Computed values

DFT-PBEsol run on diffusion of the interstitial H along the Σ3 (111)[1-10] symmetric tilt grain boundary in fluorite NiSi2 (remark: not checked against measurements) finished: segregation energy of the defect from the NiSi2 lattice interior (negative = trapped at the boundary) = -1.36 eV